Computed values

La2RuAlO6 (P4/mmm) | GGA-PBEsol | DOS near E_F (about ±0.2 eV): 0.282 states/eV per atom | spin polarization ratio near the Fermi energy: 2.99 % | maximum atom-resolved spin moment: 0.361 μB